α-cristobalite SiO2(101) with 4.9 single silanols per nm², etch step (*CH2)2(*O)SiF + HF(g) + H2O(g) → (*CH2)(*O)SiF2 + *CH3 + H2O(g) (HF breaking the Si-C back bond, with H2O as the proton's relay; CH2 in place of two of the site's O neighbours), 1.63 nm² cell by HSE06-D3(BJ)//r2SCAN+rVV10 (remark: not checked against measurements) -> co-adsorption energy of both molecules before reaction (negative if bound) -1.29 eV, net reaction energy including product desorption, relative to the separated reactants -0.83 eV, E(adsorbed products) − E(separated reactants) -1.36 eV, desorption energy of the volatile product 0.52 eV